{"compound": "zinc-blende boron phosphide", "space_group": "#216", "system": "300 K", "method": "DFT-r2SCAN", "frequency below which heat is carried (50%) [cm-1]": 184, "frequency below which heat is carried (90%) [cm-1]": 343}